{"compound": "[W(OH)5(H2O)]⁻ in aqueous solution", "system": "distorted octahedral, triplet", "method": "ωB97M-V/SMD//B3LYP-D4 with no outer waters", "smallest W–O(hydroxide) Wiberg bond index (WBI)": 0.52, "maximum tungsten–hydroxide bond order (Wiberg)": 0.80, "Wiberg bond index between tungsten and the aqua ligand": 0.24}